Simulation summary

(SF3)(BF4) (space group P63mc), (10-10) surface by r²SCAN+rVV10 => surface energy 0.2 J/m²
(1 0 0)-oriented Mg2N3Ta surface (space group Cmc2_1) by DFT-r2SCAN => surface energy 1.3 J/m²
(12-32)-oriented SSn surface (space group R3m) by r²SCAN+rVV10 => surface energy 0.3 J/m²
(0 2 1)-oriented As4S5 surface (space group P2_1/m) by r²SCAN+rVV10 => surface energy 0.2 J/m²
(0 1 3)-oriented BeCs2GeTe4 surface (space group Fddd) by r²SCAN+rVV10 => surface energy 0.2 J/m²
(1 1 1)-oriented ordered MnTe0.5S0.5 surface (space group Pmn2_1) by r²SCAN+rVV10 => surface energy 0.6 J/m²
(1 1 0)-oriented O4TaTl3 surface (space group I-43m), same facet, different termination by DFT-r2SCAN (remark: perhaps lowered by a distortion) => surface energy 0.4 J/m²
(0 0 1)-oriented AlLiSi surface (space group Cmmm) by DFT-r2SCAN (remark: perhaps lowered by a distortion) => surface energy 0.8 J/m²
(0001)-oriented B2BeC2Mg2Si surface (space group P3m1) by DFT-r2SCAN => surface energy 1.8 J/m²
(1 0 3)-oriented Sb2Zn surface (space group I4_1/amd) by DFT-r2SCAN => surface energy 0.5 J/m²
(0 1 0)-oriented Se8SrTaTiTl5 surface (space group P2) by r²SCAN+rVV10 => surface energy 0.3 J/m²
(10-11)-oriented BBe2Ga3O8 surface (space group R3) by DFT-r2SCAN => surface energy 1.5 J/m²
KNa11Al4F24 (space group R3), (0001) surface by DFT-r2SCAN => surface energy 0.5 J/m²
(1 5 1)-oriented Bi3In4 surface (space group Cmcm) by r²SCAN+rVV10 (remark: perhaps lowered by a distortion) => surface energy 0.5 J/m²
(01-12)-oriented BiIrSe2 surface (space group R-3m) by r²SCAN+rVV10 => surface energy 0.6 J/m²
(0 0 1)-oriented BBeHf2 surface (space group Amm2) by DFT-PBEsol => surface energy 1.9 J/m²
FeNi2 (space group P4/mmm), (113) surface by DFT-r2SCAN => surface energy 2.3 J/m²
(2 0 -1)-oriented ordered In0.8Ga0.2N surface (space group P2_1) by r²SCAN+rVV10 => surface energy 1.8 J/m²
Zr4BeB7 (space group P-6m2), (10-14) surface by DFT-r2SCAN => surface energy 2.8 J/m²
(01-11)-oriented CdGe2Se2 surface (space group P-3m1) by DFT-r2SCAN => surface energy 0.5 J/m²
(0 0 1)-oriented Fe8MnRh3 surface (space group Pmmm) by DFT-r2SCAN => surface energy 2.2 J/m²
(1 0 1)-oriented AuGa8Mg2 surface (space group P4/mmm) by DFT-r2SCAN => surface energy 0.6 J/m²
(1 -2 0)-oriented Au7Cs3 surface (space group P-1) by r²SCAN+rVV10 => surface energy 0.6 J/m²
(1 0 2)-oriented AlLiSb2Sr surface (space group P2/m) by DFT-r2SCAN => surface energy 0.4 J/m²
Be7SiN6 (space group Pmm2), (132) surface by DFT-r2SCAN => surface energy 2.0 J/m²
(1 1 2)-oriented As2CdZn2 surface (space group P4_2/nmc) by r²SCAN+rVV10 => surface energy 0.6 J/m²
(0 0 1)-oriented AsCoK surface (space group P4/nmm) by DFT-r2SCAN => surface energy 0.1 J/m²
BeSnP2 (space group I-42d), (001) surface by DFT-r2SCAN => surface energy 1.1 J/m²
(1 0 2)-oriented CuN2P surface (space group I-42d) by r²SCAN+rVV10 => surface energy 1.9 J/m²
Sr2ScSbO6 (space group P21/c), (11-2) surface by DFT-r2SCAN => surface energy 1.5 J/m²
Rb6Mn2ZrO2F10 (space group I4/mmm), (001) surface by r²SCAN+U+rVV10 => surface energy 0.2 J/m²
InAl2Sb3 (space group Amm2), (001) surface by r²SCAN+rVV10 (remark: may be polar) => surface energy 0.7 J/m²